According to r2SCAN, an In atom (bonded to 5 O; 3.85 Å from the defect) at interstitial H (charge -1; as H on metal; nearest metals Ga at 1.6 Å, Ga at 2.0 Å, Ga at 2.8 Å, In at 3.2 Å and In at 3.2 Å) in amorphous In-Ga oxide (In:Ga = 1:1) (remark: such values missed their lab check, which had only other elements; a learned potential made the glass; usually not the lowest form at this charge) has a ¹¹⁵In C_Q of 334 MHz and a quadrupolar asymmetry parameter η_Q of 0.85. According to HSE06 on r2SCAN geometries, an In atom (bonded to 4 O; to 5 O without the defect; 2.65 Å from the defect) at an O vacancy holding one H (charge +1; as H on metal; the missing O was bonded to 2 In, 1 Ga and 1 Zn; nearest metals Zn at 2.1 Å, Ga at 2.2 Å, In at 2.6 Å, In at 2.7 Å and Ga at 3.3 Å) in amorphous InGaZnO4 of low density (4.75 g/cm³) (remark: such values missed their lab check, which had only other elements; a learned potential made the glass) has a ¹¹⁵In C_Q of 430 MHz. According to LAK on r2SCAN geometries, an In atom (bonded to 6 O; 2.80 Å from the defect) at interstitial H (charge +1; as a hydroxyl; nearest metals In at 2.4 Å, In at 2.5 Å, In at 2.6 Å, In at 2.8 Å and In at 3.3 Å) in amorphous indium-zinc oxide (5:1 In:Zn) (remark: such values missed their lab check, which had only other elements; a learned potential made the glass) has a ¹¹⁵In C_Q of 243 MHz. According to r2SCAN, an In atom (bonded to 5 O at 2.12 to 2.46 Å) in amorphous multicomponent oxide with In, Ga and Zn cations in a mole ratio of 1:1:4 (quenched sample no. 1, free of defects) (remark: such values missed their lab check, which had only other elements; a learned potential made the glass) has a ¹¹⁵In C_Q of -198 MHz and a quadrupolar asymmetry parameter η_Q of 0.52. According to r2SCAN, an In atom (bonded to 5 O; 2.52 Å from the defect) at interstitial H (charge -1; as a hydroxyl; nearest metals Zn at 2.3 Å, Ga at 2.5 Å, In at 2.5 Å, Zn at 2.7 Å and Ga at 2.8 Å) in amorphous In-Ga-Zn oxide (In:Ga:Zn = 4:1:1) (remark: such values missed their lab check, which had only other elements; a learned potential made the glass; it may ionize in a larger cell; metals trap two of the electrons, and in HSE06 such forms are almost never as stable as charge +1) has a ¹¹⁵In C_Q of -188 MHz and a quadrupolar asymmetry parameter η_Q of 0.48. At the r2SCAN level, an In atom (bonded to 5 O at 2.05 to 2.25 Å) in amorphous In-Ga-Zn oxide (In:Ga:Zn = 5:1:6) (defect-free, quenched sample 2) (remark: such values missed their lab check, which had only other elements; a learned potential made the glass) shows a ¹¹⁵In C_Q of 151 MHz and a quadrupolar asymmetry parameter η_Q of 0.33. According to r2SCAN, an In atom (bonded to 6 O; 3.75 Å from the defect) at an O vacancy holding two H (charge +2; as one H on metal and a hydroxyl; the missing O was bonded to 3 In; nearest metals In at 1.9 Å, In at 2.1 Å, In at 2.3 Å, In at 3.1 Å and Ga at 3.3 Å) in amorphous multicomponent oxide with In, Ga and Zn cations in a mole ratio of 2:1:1 (remark: such values missed their lab check, which had only other elements; a learned potential made the glass) has a ¹¹⁵In C_Q of 198 MHz and a quadrupolar asymmetry parameter η_Q of 0.67. At the HSE06 on r2SCAN geometries level, an In atom (with a share of the trapped electrons; neighbours O at 2.30, 2.31, 2.53 and 2.61 Å; nearest metal In at 2.99 Å; 3.05 Å from the defect) at interstitial H (charge -1; as a hydroxyl; nearest metals Ga at 2.4 Å, In at 2.4 Å, Zn at 2.5 Å, Zn at 2.7 Å and In at 3.1 Å) in amorphous multicomponent oxide with In, Ga and Zn cations in a mole ratio of 2:2:1 (remark: such values missed their lab check, which had only other elements; a learned potential made the glass; metals trap two of the electrons, and in HSE06 such forms are almost never as stable as charge +1; includes a lasting rearrangement of the glass) shows a ¹¹⁵In C_Q of 175 MHz and a quadrupolar asymmetry parameter η_Q of 0.56.